Simulation summary

Crystal	Symmetry	System	Method	Remark	Formation energy [eV/atom]	measured
Ba4SrZr5O15	Cmmm	-	GGA-PBEsol	doubtful: it includes the strain energy of another functional's geometry	-3.5	-
tetragonal LaSc4Al2N7	I4mm, tetragonal	-	MS2	doubtful: it includes the strain energy of another functional's geometry	-1.5	-
monoclinic Hf3TaTi2N6	C2/m, monoclinic	-	optB88-vdW	-	-1.9	-
Zn2CdPb	F-43m	-	GGA-PBEsol	-	0.3	-
Zr3Co8Al	R3m	-	GGA-PBE	-	-0.3	-
Ca3ReH7	P63/mmc	-	PET-OMat-S (machine-learned potential)	-	-0.5	-
tetragonal InVO4	I4_1/a, tetragonal	-	MS2	doubtful: it includes the strain energy of another functional's geometry	-2.1	-
trigonal YAl5N6	P3m1, trigonal	-	GGA-PBEsol	-	-1.4	-
cubic SrTiO3	-	relaxed from Pmmm	LDA	-	-3.6	formation enthalpy -397 kcal/mol (perovskite, 298 K)
tetragonal Nb2O5	I4/mmm, tetragonal	-	AM05	-	-2.6	Nb2O5 (phase not stated): formation enthalpy -2.81 eV/atom (298 K)
trigonal Ba2TiNbSe6	P-3m1, trigonal	-	r²SCAN	doubtful: it includes the strain energy of another functional's geometry	-1.6	-
tetragonal CoPtNi	I4mm, tetragonal	-	PET-OMat-S (machine-learned potential)	-	-0.1	-